According to r²SCAN, monoclinic Y3Cu2Ge4 (C2/m) has a free-carrier plasma frequency of 3.09 eV, a root-mean-square Fermi velocity of 4.29 ×10⁵ m/s, a product of electrical resistivity ρ and carrier mean free path λ of 25.1 ×10⁻¹⁶ Ω m², a lowest Drude plasma frequency of 2.20 eV, a largest intraband plasma frequency of 3.71 eV and a ρ0λ along the best axis of 19.0 ×10⁻¹⁶ Ω m². According to r²SCAN, SrYNi2P2 (P63/mmc) has a free-carrier plasma frequency of 3.67 eV, a root-mean-square Fermi velocity of 5.70 ×10⁵ m/s, a product of electrical resistivity ρ and carrier mean free path λ of 21.9 ×10⁻¹⁶ Ω m², a lowest Drude plasma frequency of 0.64 eV, a largest intraband plasma frequency of 4.48 eV and a ρ0λ along the best axis of 14.9 ×10⁻¹⁶ Ω m².